First-principles data

compound, symmetry, theory, R(450 nm) [%], R(550 nm) [%], R(633 nm) [%], R(650 nm) [%]
BiIn2TeO8, Cmmm, DFT (r2SCAN), 17, 15, 13, 13
LaCu₉Zn₂, I4₁/amd, DFT (r2SCAN), 54, 59, 76, 78
YPdGa, Pnma, DFT (r2SCAN), 41, 51, 61, 62
BaCu₂Ag, R3̄m, DFT (r2SCAN), 51, 49, 58, 58
HfPdAu, P4/nmm, DFT (r2SCAN), 44, 43, 40, 40
BaSrAgZn, F4̄3m, DFT (r2SCAN), 50, 41, 45, 48
Y₂Zn₁₆Al, R3m, DFT (r2SCAN), 68, 62, 61, 61
In₈IrO₈, Fm3̄m, DFT (r2SCAN), 27, 19, 15, 16
Ba₂Mg₄Sn₃Ge, P4̄m2, DFT (r2SCAN), 54, 47, 38, 38
Sr₂Ir₂GaSn₃, Cm, DFT (r2SCAN), 40, 42, 51, 52
TiTaCo₂, P4/mmm, DFT (r2SCAN), 50, 48, 48, 48
LaZnAlGe₂, P3m1, DFT (r2SCAN), 51, 48, 46, 46
Ca₂Au₆Ge, Fm3̄m, DFT (r2SCAN), 72, 65, 61, 61
La₅P₄Te, Immm, r2SCAN+rVV10, 30, 32, 32, 32
Ca₂GaSn₄, I4/mmm, DFT (r2SCAN), 70, 75, 78, 78
CrSi, P2₁3, DFT (r2SCAN), 48, 48, 48, 48
Ca4PdAu3, Pmm2, DFT (r2SCAN), 45, 49, 55, 54
Mg₆PdIn, P4/mmm, DFT (r2SCAN), 79, 78, 79, 80
La₂MgPt₃Ge₄, P4̄m2, DFT (r2SCAN), 43, 44, 43, 44
MgAg₆Zn₆, Immm, DFT (r2SCAN), 75, 79, 79, 79
Sc₄Hf₃TiN₈, R3̄m, DFT (r2SCAN), 13, 46, 78, 80
Ca3Mg2Al7, R-3m, DFT (r2SCAN), 64, 64, 62, 62
V₂CAs, P6₃/mmc, DFT (r2SCAN), 39, 55, 56, 56
CoGa₄, R3̄m, DFT (r2SCAN), 67, 65, 63, 63
TiNi2Si3, I4/mmm, DFT (r2SCAN), 52, 53, 54, 55
La2Ni3Ge5, Ibam, DFT (r2SCAN), 47, 50, 51, 51
Pd₂Bi, I4/mmm, DFT (r2SCAN), 53, 51, 54, 55
Ti4AsTe5, C2/m, DFT (r2SCAN), 39, 34, 40, 41
Ca₈Mg₂Al, Imm2, DFT (r2SCAN), 63, 62, 66, 68
Ag₃S₂, Fdd2, DFT (r2SCAN), 21, 23, 34, 34
TlMo6Se8, R-3, DFT (r2SCAN), 39, 43, 37, 37
NiRhIr₂, I4̄m2, DFT (r2SCAN), 75, 76, 76, 77